DFT results

According to DFT (PBEsol), C_N (site 2 of 4) in Ge1 N4 Si2 in P2₁/m (sublattice concentration 1/16) has a substitution energy of 3.45 eV. At the DFT (PBEsol) level, Ta_Zr (site 1 of 2) in ordered ZrGe₀.₅Si₀.₅O₄ in I4̄ (sublattice concentration 1/4) shows a substitution energy of 3.42 eV. At the DFT (PBE) level, F_O in Cd1 In2 O4 in I4₁/amd (sublattice concentration 1/16) (remark: doubtful: it includes the strain energy of another functional's geometry) shows a substitution energy of -0.67 eV. According to DFT-LDA, Mn_Ta in As1 Si1 Ta1 in P4/nmm (sublattice concentration 1/8) (remark: doubtful: it includes the strain energy of another functional's geometry) has a substitution energy of 1.97 eV.